Calculated properties

[DFT (LDA)] CrB-type BNb, Pt_Nb defect, substituted fraction x = 1/14 (remark: doubtful: it includes the strain energy of another functional's geometry): energy of substitution = 2.23 eV
[AM05] hexagonal AgBa₂LiP₂ (space group #187), Cd_Li defect, substituted fraction x = 1/4 (remark: doubtful: it includes the strain energy of another functional's geometry): energy of substitution = 0.93 eV
[r2SCAN+D3(BJ)] orthorhombic AlCuSTe (space group #24), Ge_Al defect, substituted fraction x = 1/8: energy of substitution = 2.34 eV
[DFT (LDA)] trigonal Al₂CoCu₃Hf₂ (space group #156), Ni_Cu defect (next to 3 Al, 3 Co, 1 Cu and 4 Hf), substituted fraction x = 1/12 (remark: doubtful: it includes the strain energy of another functional's geometry): energy of substitution = -0.74 eV
[DFT-PBEsol] chalcopyrite CuGaTe₂ (space group #122), Mg_Cu defect, +2% biaxial strain in the (001) plane, 1/8 doping: energy of substitution = -0.46 eV
[DFT-HSE06] scheelite GeO₄Zr, Pt_Zr defect, substituted fraction x = 1/4: energy of substitution = 11.66 eV
[N12] monoclinic CuO₄Se (space group #15), Te_Se defect, substituted fraction x = 1/6 (remark: doubtful: it includes the strain energy of another functional's geometry): energy of substitution = -0.32 eV
[DFT-PBEsol] monoclinic Mg₇YZn₅ (space group #5), Cd_Zn defect (12-fold site), substituted fraction x = 1/10: energy of substitution = -0.02 eV
[DFT-HSE06] tetragonal Al₂Ru (space group #139), Pt_Al defect, substituted fraction x = 1/18 (remark: doubtful: it includes the strain energy of another functional's geometry): energy of substitution = 0.66 eV
[PBEsol+D3(BJ)] tetradymite-type Sb₂SeTe₂, In_Sb defect, substituted fraction x = 1/14 (remark: doubtful: it includes the strain energy of another functional's geometry): energy of substitution = -0.35 eV
[SevenNet-l3i5 (machine-learned potential)] tetragonal La₂MgSn₉ (space group #123), Ga_Sn defect (site 3 of 4), substituted fraction x = 1/18: energy of substitution = 0.13 eV
[DFT-PBEsol] Ag2CO3 (space group P21/m), Ni substituting for C, 1 in 6: energy of substitution = 4.12 eV
[DFT-PBEsol] TaPd (space group P4/nmm), Li substituting for Pd, 1 in 16: energy of substitution = 1.40 eV
[MACE-MPA-0 (machine-learned potential)] Rb2TiBr6 (space group Fm-3m), Sb substituting for Ti, 1 in 4: energy of substitution = 3.38 eV
[PBEsol+D3(BJ)] monoclinic Ba₂Cd₂Sb₃ (space group #12), Zn_Cd defect (site 1 of 2), substituted fraction x = 1/8 (remark: doubtful: it includes the strain energy of another functional's geometry): energy of substitution = 0.32 eV
[SevenNet-l3i5 (machine-learned potential)] monoclinic InSnSr₂ (space group #11), Ca_Sr defect (next to 4 In and 3 Sn), substituted fraction x = 1/16: energy of substitution = 0.09 eV
[PET-OMat-S (machine-learned potential)] orthorhombic Ag₂BaBi₂ (space group #67), Au_Bi defect (5-fold site), substituted fraction x = 1/12: energy of substitution = 0.27 eV
[SevenNet-0 (machine-learned potential)] triclinic Ge₃Sn (space group #2), Pb_Sn defect (next to 2 Ge and 2 Sn), substituted fraction x = 1/8: energy of substitution = 0.37 eV
[DFT-r2SCAN] cubic GeInNa (space group #216), Hg_Na defect, substituted fraction x = 1/8: energy of substitution = 1.51 eV
[DFT-HSE06] orthorhombic Rh₂Sn₂Sr (space group #67), Sb_Sn defect (5-fold site), substituted fraction x = 1/12: energy of substitution = -0.30 eV
[vdW-DF-cx] tetragonal AuFeZn (space group #129), Mo_Fe defect, substituted fraction x = 1/8 (remark: doubtful: it includes the strain energy of another functional's geometry): energy of substitution = 0.49 eV
[SCAN+rVV10] tetragonal GaHfV (space group #139), W_V defect, substituted fraction x = 1/10 (remark: doubtful: it includes the strain energy of another functional's geometry): energy of substitution = 0.06 eV
[DFT-HSE06] monoclinic B₇Mg (space group #12), Sn_Mg defect (12-fold site), substituted fraction x = 1/8 (remark: doubtful: it includes the strain energy of another functional's geometry): energy of substitution = 6.19 eV
[DFT-HSE06] WRh3 (space group P63/mmc), Ru substituting for W, 1 in 6: energy of substitution = 1.86 eV